| compound | case | functional | remark | result |
|---|---|---|---|---|
| m-Hf0.5Zr0.5O2 (010) slab in vacuum (P21/c, 6 cation layers) | alternating planes of hafnium and zirconium, 2 by 1 cell, pristine surfaces | r2SCAN+rVV10 | not checked against measurements | mean bond distance from surface O to its 2 nearest-neighbor cations 1.98 Å; average q_Bader of surface O bound to 2 cations -1.24 e; mean bond distance from surface O to its 4 nearest-neighbor cations 2.23 Å; average q_Bader of surface O bound to 4 cations -1.37 e |
| free-standing (101) slab of polar orthorhombic (Pca21) ZrO2 with 12 cation layers | polar axis [001], no adsorbates, faces labeled by the initial (as-cut) polarization direction | r2SCAN+rVV10 | not checked against measurements; the film left that phase as it relaxed, and what it became depends on the search | average bond length of 2-fold coordinated O at the positive polar surface 2.03 Å; average net atomic charge (Bader) of oxygen with 2 cation neighbors at the polarization's positive face -1.26 e; average bond length of 3-fold coordinated O at the positive polar surface 2.12 Å; average net atomic charge (Bader) of oxygen with 3 cation neighbors at the polarization's positive face -1.32 e |
| m-HfO2 (001) slab in vacuum (P21/c, 5 cation layers) | zero adsorbate coverage | r2SCAN+rVV10 | not checked against measurements | mean bond distance from surface O to its 2 nearest-neighbor cations 2.03 Å; average q_Bader of surface O bound to 2 cations -1.27 e; mean bond distance from surface O to its 3 nearest-neighbor cations 2.04 Å; average q_Bader of surface O bound to 3 cations -1.27 e; mean bond distance from surface O to its 4 nearest-neighbor cations 2.23 Å; average q_Bader of surface O bound to 4 cations -1.36 e |